DFT results

## monoclinic CsKAuP (cesium potassium gold phosphide) (P2₁/m), pressure: 2 GPa
DFT (r2SCAN) results
unit-cell edge length a: 6.115 Å
lattice parameter b: 6.128 Å
unit cell dimension c: 6.591 Å
density ρ: 5.652 g/cm³
⟨d_NN⟩: 2.897 Å

## trigonal intermetallic Au₉CdIn₂ (P-3m1)
DFT (r2SCAN) results
ΔH_f: -0.13 eV atom⁻¹

## PdAl (P213)
DFT (PBEsol) results
remark: without LO-TO splitting
ω_max(Γ): 345 cm^-1

## tetragonal Al₃AsSb₂ (I-4m2), uniaxial strain ∥ [001]: +3%
DFT (r2SCAN) results
remark: without LO-TO splitting
ω_max(Γ): 357 cm^-1